Simulation summary

Q: What does RPBE give for Mo diffusion along the (20-21)[1-210] symmetric tilt grain boundary in hcp Ru (remark: the same calculation in r2SCAN missed its lab check)?
A: The activation energy including any defect formation (along [1-210]) is 2.86 eV, the activation energy including any defect formation (along [10-1-4]) is 4.05 eV, the activation energy in the easiest direction minus the bulk's is -2.03 eV and the activation energy in the easiest direction minus the bulk's, plus the segregation energy is -2.22 eV.

Task: estimate the DFT-r2SCAN result for Cu transport along the Σ9 (221) symmetric [1-10]-tilt grain boundary in face-centered cubic Ir (remark: this method missed its lab check).
Answer: activation energy including any defect formation (along [1-10]) 2.40 eV, activation energy including any defect formation (along [11-4]) 2.99 eV, activation energy in the easiest direction minus the bulk's -1.61 eV and activation energy in the easiest direction minus the bulk's, plus the segregation energy -1.82 eV

Task: estimate the DFT-r2SCAN result for diffusion of Ru within the plane of the Σ3 (111)/[1-10] symmetric tilt GB of FCC Cu (remark: this method missed its lab check).
Answer: activation energy including any defect formation (along [1-10]) 2.32 eV, activation energy including any defect formation (along [11-2]) 2.32 eV, activation energy in the easiest direction minus the bulk's -0.08 eV and activation energy in the easiest direction minus the bulk's, plus the segregation energy -0.05 eV

Task: estimate the DFT-r2SCAN result for W diffusion along the Σ11 (332)[1-10] symmetric tilt grain boundary in bcc Mo (remark: this method missed its lab check).
Answer: activation energy including any defect formation (along [1-10]) 3.42 eV, activation energy including any defect formation (along [11-3]) 3.06 eV, activation energy in the easiest direction minus the bulk's -1.65 eV and activation energy in the easiest direction minus the bulk's, plus the segregation energy -1.64 eV